Computed values

Compound	Symmetry	System	Method	Remark	Result
Ag₃KS₂	C2/m	element: Ag, temperature: 600, vacancies: 0	PET-MAD, by classical dynamics	an upper limit	log10 of the Ag tracer diffusivity (or its upper bound) at 600 K in the defect-free crystal from universal MLIP molecular dynamics -8.43 cm²/s; base-10 logarithm of the silver ionic conductivity (or its upper limit) in the pristine crystal at 600 K from molecular dynamics with a universal interatomic potential -3.20 S/cm
Cs2Ag2SnS4	P42/mcm	element: Ag, temperature: 600, vacancies: 0	PET-MAD, by classical dynamics	-	log10 of the Ag tracer diffusivity (or its upper bound) at 600 K in the defect-free crystal from universal MLIP molecular dynamics -5.15 cm²/s; base-10 logarithm of the silver ionic conductivity (or its upper limit) in the pristine crystal at 600 K from molecular dynamics with a universal interatomic potential -0.43 S/cm; Arrhenius activation energy of Ag diffusivity in the defect-free lattice from MD with a universal interatomic potential 0.07 eV